Simulation summary

Compound & Space group & Case & Functional & Remark & Calculated band gap [eV] & measured \\
\hline
Mo$_3$Co & Immm & - & PBEsol+DMFT & - & 0.0 & - \\
Al$_5$Ga$_2$As$_2$Sb$_5$ & R3m & uniaxial strain ∥ [0001]: +2.4% & DFT (r2SCAN) & - & 0.6 & - \\
NbTa$_5$Zr$_2$O$_{12}$ & P1 & - & hybrid DFT (HSE06) & - & 1.9 & - \\
AuAsTe$_4$ & C2/m & at 1.5 GPa & optB88-vdW & - & 0.0 & - \\
InAgTeSe & I2$_1$2$_1$2$_1$ & - & hybrid DFT (HSE06) & - & 1.0 & - \\
Au7Co & Fm-3m & - & SCAN+rVV10 & not the ground state & 0.0 & - \\
Ga4PAs2Sb & Pmm2 & - & DFT-PBEsol & - & 0.2 & - \\
ordered GeS$_{0.5}$Se$_{1.5}$ & C2/m & - & DFT (LDA) & - & 0.0 & - \\
NiHfSi$_4$ & R-3m & - & hybrid DFT (HSE06) & - & 0.0 & - \\
Ta$_2$ScLaO$_8$ & C2 & ε$_{biax}$ = -3% in the (100) plane, all other strains zero & optB88-vdW & - & 3.8 & - \\
Ga$_2$ZrGe & I4/mmm & - & HSEsol & - & 0.0 & - \\
ZnCaSi & I4$_1$md & - & hybrid DFT (HSE06) & - & 0.0 & - \\
PtPdRb$_4$Se$_4$ & C2/m & - & DSH+SOC & - & 2.4 & - \\
Au2SnSb & R-3m & +0.75% biaxial strain in the (11-20) plane & optB88-vdW & - & 0.0 & - \\
palladium diantimonide & Pnnm & uniaxial ε_[010] = +2.4%, ε$_⊥$ = 0 & hybrid DFT (HSE06) & - & 0.0 & unstrained PdSb2 (Pa-3): band gap 0 eV (a metal, no gap) \\
Pt$_3$W & P4/mmm & - & hybrid DFT (HSE06) & - & 0.0 & - \\